DFT results

alpha-aluminum(III) oxide, iridium-on-aluminum substitution (Ir(Al)), charge +3, spin 3/2, about C3 symmetry, nucleus: Ir with 6 O at 1.87 to 1.94 Å, part of the defect and with the most spin; r²SCAN on HSE06 geometries (remark: transition-metal guests' couplings missed their lab check; the orbital term is left out, and may be large; the isotropic part lacks core polarization; in a test radical the isotropic part was over 25% off the all-electron value); anisotropic ¹⁹³Ir hyperfine constant b (A∥ = a + 2b): 0.15 MHz
aluminium nitride (AlN), iridium-on-aluminum substitution (Ir(Al)), charge 0, spin 1, about C3v symmetry, nucleus: Ir with 4 N at 2.06 to 2.07 Å, part of the defect and with the most spin; r²SCAN on HSE06 geometries (remark: transition-metal guests' couplings missed their lab check; the orbital term is left out, and may be large; the isotropic part lacks core polarization; in a test radical the isotropic part was over 25% off the all-electron value); anisotropic ¹⁹³Ir hyperfine constant b (A∥ = a + 2b): -19.2 MHz
gallium mononitride (GaN), iridium-on-gallium substitution (Ir(Ga)), charge +1, spin 1/2, about Cs symmetry, nucleus: Ir with 4 N at 1.97 to 2.00 Å, part of the defect and with the most spin; DD-PBE0 on HSE06 geometries (remark: transition-metal guests' couplings missed their lab check; the orbital term is left out, and may be large; the isotropic part lacks core polarization); anisotropic ¹⁹³Ir hyperfine constant b (A∥ = a + 2b): 24.4 MHz
rutile TiO2 [P42/mnm], Ir on Ti's site, charge +1, spin 1, about D2h symmetry, nucleus: Ir with 6 O at 1.91 to 1.97 Å, part of the defect and with the most spin; DD-PBE0 on HSE06 geometries (remark: transition-metal guests' couplings missed their lab check; the orbital term is left out, and may be large; the isotropic part lacks core polarization); anisotropic ¹⁹³Ir hyperfine constant b (A∥ = a + 2b): 9.94 MHz